DFT results

Within HISS, the O-site N dopant in low-density a-InGaZnO₄ (5.24 g/cc) (threefold O site in the pristine host, with Ga at 1.87 Å and In at 2.11 and 2.15 Å) (remark: a learned potential made the glass; not checked against measurements, and a related check on crystals missed; one site in one model) is found to have a transition level below conduction band (+1/-1) of 1.56 eV and a transition level above valence band (+1/-1) of 1.88 eV.